Computed values

The (110) surface plane of ScPdNiGa (F4̄3m, no. 216) (film 10.9 angstroms in thickness) was studied in PBEsol, where its E_vac − EF equals 4.0 eV.
Within PBEsol, ScPt₅Sb (P4/mmm, no. 123) (remark: doubtful: the average over energy may be far from the value at the Fermi level itself, and can even change the other way) is found to have an electronic DOS in a window of about ±0.4 eV centered on the Fermi energy of 0.251 states/eV per atom.